Computed values

According to optB88-vdW//rev-vdW-DF2, the reaction AlHI2* → AlHI* + I* on Al-terminated NiAl(100) (remark: this method puts whole depositions too far uphill) has a reaction energy at infinite separation of the adsorbed species of -0.29 eV.

According to optB88-vdW//rev-vdW-DF2, CH<sub>2</sub>C(CH)CH<sub>2</sub>* → CH<sub>2</sub>C(C)CH<sub>2</sub>* + H* on Al/Cu-terminated η2-CuAl(001) (axes b < c < a) (remark: not checked against measurements) has a reaction energy at infinite separation of the adsorbed species of 0.58 eV.

At the rev-vdW-DF2 level, the reaction Ti(CH3CH(CH3)O)2* → TiO(CH3CH(CH3)O)* + CH3CHCH3* on N/Ti-terminated TiN(100) (remark: this method puts whole depositions too far uphill) shows a reaction energy at infinite separation of the adsorbed species of -0.23 eV.

At the RPBE//rev-vdW-DF2 level, CH<sub>3</sub>CCH* dissociation to CH<sub>2</sub>CCH* + H* on the RuAl(110) surface exposing both Al and Ru (remark: not checked against measurements) shows a reaction energy at infinite separation of the adsorbed species of 0.39 eV.

At the r²SCAN+rVV10//rev-vdW-DF2 level, HCOOH(ads) → HCO(ads) + OH(ads) on O-covered Ru(0001), initial O coverage 5.9 atoms nm⁻² (periodic surface cell of 1.02 square nanometres) (remark: not checked against measurements) shows a reaction energy at infinite separation of the adsorbed species of 0.05 eV.

At the rev-vdW-DF2//r²SCAN+rVV10 level, the reaction Me* → CH2* + H* (ligand's decomposition on a metal; following CH4 → Me* + H) on bare Ta(110) (1.23 nm² cell) (remark: not checked against measurements) shows a Δ<sub>r</sub>E of -0.59 eV and a reaction energy for forming the product at the most favourable site found of -0.83 eV.

According to r²SCAN+rVV10, the ligand transfer F* + BCl3 → Cl* + BFCl2, which hands Cl to a top La atom (originally bonded to 9 F; already with 2 Cl in place of as many F) on LaF3(0001) (1.33 nm² cell) (remark: not checked against measurements; other bonds change too) has a ΔE (most strongly bound state found → separated products) of 1.22 eV.

According to r²SCAN+rVV10//rev-vdW-DF2, the dissociation of adsorbed SiHCl into adsorbed SiCl and H on Rh(100) (remark: not checked against measurements) has a reaction energy at infinite separation of the adsorbed species of -1.34 eV.

At the rev-vdW-DF2 level, the reaction cyclo[CH2CH2CH2CH2CH2CH2CHCH]* → cyclo[CH2CH2CH2CHCH2CH2CHCH]* + H* on Pt(111) (remark: not checked against measurements) shows a reaction energy at infinite separation of the adsorbed species of 0.01 eV.

According to r²SCAN+rVV10, the reaction WF5* → WF4* + F* (further dissociation; following WF6 → WF5* + F*; the grafted W is bonded to one O of the surface) on bare (10-10)-oriented wurtzite ZnO substrate (1.34 nm² simulation cell) (remark: not checked against measurements; the initial surface has a lower form) has a Δ<sub>r</sub>E of 0.11 eV and a reaction energy for forming the product at the most favourable site found of -1.31 eV.

At the RPBE//rev-vdW-DF2 level, PH<sub>2</sub>* dissociation to PH* + H* on the CoSi<sub>2</sub>(110) surface exposing both Co and Si (remark: not checked against measurements) shows a reaction energy at infinite separation of the adsorbed species of 0.08 eV.

At the RPBE//rev-vdW-DF2 level, the decomposition of *HCOOH to *HCO and *OH on (CH<sub>3</sub>)<sub>3</sub>CN-modified Mo(110) ((CH<sub>3</sub>)<sub>3</sub>CN coverage 1.7 nm⁻²) (periodic surface cell of 1.75 square nanometres) (remark: not checked against measurements) shows a reaction energy at infinite separation of the adsorbed species of -1.46 eV.

According to r²SCAN+rVV10, the reaction Si-C + HCl → Si-Cl + H-C of one molecule with one Si-C bond in a-SiCN:H with 21 at.% H (modeled as Si<sub>46</sub>N<sub>32</sub>C<sub>26</sub>H<sub>28</sub>) (minimum from a search over such bonds) (remark: this method missed its lab check on reaction energies; the glass is a bond-switching model; this glass's gap and easiest reactions may be those of defects; may be too high, as the bonds picked for it gave no value) has an energy of reaction from the separated gas molecule and glass, negative when energetically favored of -1.29 eV.

According to r²SCAN+rVV10, the reaction Si-O + H2S → Si-SH + H-O of one molecule with one Si-O bond in amorphous carbon-doped silicon oxide (SiCOH) with a methyl/Si molar ratio of one third (represented by Si<sub>30</sub>C<sub>10</sub>O<sub>55</sub>H<sub>30</sub>) (3 typical bonds, averaged) (remark: this method missed its lab check on reaction energies; the glass is a bond-switching model; at some sites the attacked bond doesn't fully break) has an energy of reaction from the separated gas molecule and glass, negative when energetically favored of 1.32 eV.

At the r²SCAN+rVV10 level, the reaction Si-O + H2S → Si-SH + H-O of one molecule with one Si-O bond in methyl-terminated OSG (SiCOH) with Me/Si = 1.0 (Si<sub>22</sub>C<sub>22</sub>O<sub>33</sub>H<sub>66</sub> cell) (for one 1.63 Å Si–O bond selected for low transition-state energy, attacked Si coordinated by 3 O and 1 C, leaving O by 2 Si, Si–O–Si angle 132°) (remark: this method missed its lab check on reaction energies; the glass is a bond-switching model) shows an energy of reaction from the separated gas molecule and glass, negative when energetically favored of 0.62 eV.

At the RPBE//rev-vdW-DF2 level, the reaction SiBrCl* → SiBr* + Cl* on Si-terminated Mo5Si3(110) (remark: not checked against measurements) shows a reaction energy at infinite separation of the adsorbed species of -0.25 eV.